Simulation summary

InGaZnO4 (P2/m), Si on Ga's site next to Zn on Ga's site, Ga and Zn ordered in rows, charge 0, atom: O with 1 Si at 1.64 Å and 2 Zn at 2.03 to 2.13 Å, 1.6 Å from the defect | HSE06 ΔSCF on r2SCAN geometries (remark: such values missed their lab check) | core-level O 1s binding-energy shift (relative to the same site in the perfect crystal): 0.25 eV | core-level O 1s binding-energy shift (relative to the mean over O's sites in the perfect crystal): 0.52 eV